Computed values

| Formula | Case | Method | Remark | ⁷¹Ga quadrupole coupling constant (C_Q) [MHz] | Electric field gradient asymmetry parameter |
|---|---|---|---|---|---|
| low-density amorphous InGaZnO4 (5.53 g/cm³) | Ga atom (bonded to 5 O at 1.83 to 2.06 Å), defect-free, quenched sample 6 | r2SCAN | such values missed their lab check; a learned potential made the glass | -16.5 | 0.72 |